DFT results

When Sc on Mg's site next to a vacancy of Mg in MgO (Fm-3m) (charge +1, spin 1, about C2v symmetry, nucleus: Mg with 6 O at 2.00 to 2.23 Å, 2.23 Å from the atom with the most spin, mean of 2 alike) is calculated with HSE06 hybrid DFT (remark: HSE06, which gave the structure, may spread the hole too far; the isotropic part lacks core polarization), the A_iso(²⁵Mg) is 2.82 MHz and the anisotropic ²⁵Mg hyperfine coupling constant b (A∥ = a + 2b) is -0.40 MHz. We ran DD-PBE0 on HSE06 geometries on a Mg substitutional on Al adjacent to a Mg substitutional on Al in alpha-aluminum(III) oxide (charge +1, spin 3/2, about C1 symmetry, nucleus: Mg with 6 O at 1.94 to 2.18 Å, part of the defect, 1.99 Å from the atom with the most spin) (remark: the ground state is unsure; the isotropic part lacks core polarization) and found that its A_iso(²⁵Mg) is 2.06 MHz and its anisotropic ²⁵Mg hyperfine coupling constant b (A∥ = a + 2b) is -0.34 MHz. When a substitutional Mg impurity adjacent to a substitutional Be impurity in cubic diamond (carbon) (charge +1, spin 1/2, about Cs symmetry, nucleus: Mg with 1 Be at 1.91 Å and 8 C at 2.02 to 2.58 Å, part of the defect, 2.02 Å from the atom with the most spin) is calculated with PBEsol on HSE06 geometries (remark: the isotropic part lacks core polarization), the A_iso(²⁵Mg) is 3.75 MHz and the anisotropic ²⁵Mg hyperfine coupling constant b (A∥ = a + 2b) is 1.61 MHz. When a Si substitutional on B adjacent to a Mg substitutional on B in c-boron nitride (charge +1, spin 1/2, about Cs symmetry, nucleus: Mg with 4 N at 1.82 to 1.85 Å, part of the defect, 1.84 Å from the atom with the most spin) is calculated with PBEsol on HSE06 geometries (remark: the isotropic part lacks core polarization), the A_iso(²⁵Mg) is 2.45 MHz and the anisotropic ²⁵Mg hyperfine coupling constant b (A∥ = a + 2b) is -2.82 MHz. When a Mg substitutional on Si adjacent to a Mg substitutional on Si in low quartz (silicon(IV) oxide) (charge -1, spin 1/2, about C1 symmetry, nucleus: Mg with 4 O at 1.83 to 2.25 Å, part of the defect, 2.25 Å from the atom with the most spin) is calculated with PBEsol on HSE06 geometries (remark: the isotropic part lacks core polarization), the A_iso(²⁵Mg) is 1.74 MHz and the anisotropic ²⁵Mg hyperfine coupling constant b (A∥ = a + 2b) is -0.25 MHz. We ran r²SCAN on HSE06 geometries on a Mg substitutional on Ga adjacent to a Mg substitutional on Ga in monoclinic gallium sesquioxide (charge 0, spin 1, on the Ga site with 4 O at a mean 1.84 Å and the Ga site with 6 O at a mean 2.00 Å, about C1 symmetry, nucleus: Mg with 4 O at 1.87 to 1.99 Å, part of the defect, 1.97 Å from the atom with the most spin) (remark: the isotropic part lacks core polarization) and found that its A_iso(²⁵Mg) is 2.84 MHz and its anisotropic ²⁵Mg hyperfine coupling constant b (A∥ = a + 2b) is 0.10 MHz. We ran HSE06 hybrid DFT on an interstitial H atom adjacent to a Mg substitutional on Al in aluminium nitride (charge -1, spin 1/2, about Cs symmetry, nucleus: Mg with 4 N at 2.02 to 2.05 Å, part of the defect, 2.32 Å from the atom with the most spin) (remark: this charge is never the stable one; the isotropic part lacks core polarization) and found that its A_iso(²⁵Mg) is -0.19 MHz and its anisotropic ²⁵Mg hyperfine coupling constant b (A∥ = a + 2b) is -0.18 MHz.